When Hf$_6$CN$_3$ [Pm, #6] (-0.75% (100) biaxial strain) is calculated with PBEsol, the electronic density of states near the Fermi level (within about 0.2 eV) is 0.512 states/eV per atom, the total energy per atom referenced to zero strain is 2.584 meV per atom and the mean in-plane stress σ$_∥$ (positive = tensile) is -3.944 GPa.